HSE06 gives B_Si-P_Si in β-Si3N4 (in its lowest form at each charge) (remark: the supercell may bias an open shell's anisotropy; it may have changed its form; not checked against measurements) a ΔE_form (+2% biaxial strain, (001) plane, q = +1, E_F at VBM) of 212 meV.

HSE06 predicts that Hf_i in monoclinic HfO2 (space group P21/c, #14) (in its lowest form at each charge) (remark: it may have changed its form; not checked against measurements) has a ΔE_form (+2% biaxial strain, (001) plane, q = +2, E_F at VBM) of -448 meV.

HSE06 predicts that C_O-C_O in monoclinic Ga2O3 (in its lowest form at each charge) (remark: the supercell may bias an open shell's anisotropy; a charge isn't stable at this strain; not checked against measurements) has a ΔE_form (+2% biaxial strain, (001) plane, q = +1, E_F at VBM) of -22 meV.

HSE06 gives N_Ga in wurtzite GaN (space group P63mc, #186) (in its lowest form at each charge) (remark: a charge isn't stable at this strain; not checked against measurements) a ΔE_form (+2% biaxial strain, (001) plane, q = +1, E_F at VBM) of 674 meV.

HSE06 predicts that interstitial F in monoclinic ZrO2 (space group P21/c) (in its lowest form at each charge) (remark: it may have changed its form; not checked against measurements) has a ΔE_form (+2% biaxial strain, (001) plane, q = -1, E_F at VBM) of -76 meV.

HSE06 predicts that N on O's site next to a vacancy of O in InGaZnO4 (space group P2/m) (with its cations ordered, in its lowest form at each charge) (remark: a charge isn't stable at this strain; not checked against measurements) has a ΔE_form (+2% biaxial strain, (001) plane, q = -1, E_F at VBM) of 38 meV.

HSE06 gives Si_Hf in zircon-type HfSiO4 (in its lowest form at each charge) (remark: the supercell may bias an open shell's anisotropy; it may have changed its form; not checked against measurements) a ΔE_form (+2% biaxial strain, (001) plane, q = -1, E_F at VBM) of -268 meV.

HSE06 gives Cd on Si's site in α-quartz SiO2 (space group P3221) (in its lowest form at each charge) (remark: a doubtful state; depends on the cell's size; it may have changed its form; not checked against measurements) a strain-induced shift in formation energy under +2% in-plane biaxial strain on (001), charge state q = 0 of 238 meV.

PBEsol predicts that Cr on Ti's site in rock-salt TiC (space group Fm-3m) (remark: it may have changed its form; not checked against measurements) has a change in defect formation energy at +2% biaxial strain in the (001) plane of 186 meV.

HSE06 predicts that B_C-O_i in 4H-SiC (in its lowest form at each charge) (remark: a charge isn't stable at this strain; not checked against measurements) has a ΔE_form (+2% biaxial strain, (001) plane, q = +2, E_F at VBM) of -518 meV, a ΔE_form (-1% strain, uniaxial stress ∥ [100], q = +2, E_F at VBM, most stable orientation) of 213 meV and a ΔE_form (+1% strain, uniaxial stress ∥ [100], q = +2, E_F at VBM, most stable orientation) of -98 meV.

PBEsol predicts that N_Si in B20 CoSi (space group P213, #198) (remark: it may have changed its form; not checked against measurements) has a change in defect formation energy at +2% biaxial strain in the (001) plane of -88 meV.

HSE06 gives O_N-V_Si in Si2N2O (space group Cmc21, #36) (in its lowest form at each charge) (remark: it may have changed its form; not checked against measurements) a ΔE_form (+2% biaxial strain, (001) plane, q = -1, E_F at VBM) of -115 meV.

HSE06 predicts that V_In in CuAu-I ordered GaInAs2 (space group P-4m2, #115) (an ordered alloy, in its lowest form at each charge) (remark: it may have changed its form; not checked against measurements) has a ΔE_form (+2% biaxial strain, (001) plane, q = -1, E_F at VBM) of 343 meV.

HSE06 gives C on Al's site next to F on O's site in alpha-Al2O3 (space group R-3c) (in its lowest form at each charge) (remark: the supercell may bias an open shell's anisotropy; a charge isn't stable at this strain; not checked against measurements) a ΔE_form (+2% biaxial strain, (001) plane, q = +1, E_F at VBM) of 386 meV.

HSE06 predicts that O_N-V_N in wurtzite AlN (in its lowest form at each charge) (remark: it may have changed its form; not checked against measurements) has a strain-induced shift in formation energy under +2% in-plane biaxial strain on (001), charge state q = 0 of -155 meV.